{"compound": "trigonal Ga₄Zr₈CN₃", "space_group": "P3̄m1, #164", "system": "neutral Ga-on-Zr antisite defect (site 3 of 4), 48-atom simulation cell", "method": "HSE06 hybrid DFT", "density of states within about 0.4 eV of the Fermi level [states/eV per atom]": 0.285}
{"compound": "MgLa2Ni3Sb4", "space_group": "P-4m2", "system": "neutral La vacancy, 30-atom cell", "method": "DFT (PBEsol)", "density of states within about 0.4 eV of the Fermi level [states/eV per atom]": 0.426}
{"compound": "tetragonal Al₄ZnAg₃Ba₂", "space_group": "P4̄m2, #115", "system": "neutral Ba vacancy, 40-atom simulation cell", "method": "rev-vdW-DF2", "density of states within about 0.4 eV of the Fermi level [states/eV per atom]": 0.589}
{"compound": "tetragonal Mo₃B₂", "space_group": "P4/mbm, #127", "method": "HSE06 hybrid DFT", "density of states within about 0.4 eV of the Fermi level [states/eV per atom]": 0.392}